DFT results

1. P at the Σ3 (112) coherent twin (symmetric tilt about [1$\bar{1}$0]) in bcc Mo, solute in place of Mo, solute density per area 1.37 nm⁻²: r2SCAN minimum P-Mo distance 2.58 Å, Q$_{Bader}$ of solute P -1.05 e, expansion normal to the boundary relative to the clean boundary -0.05 Å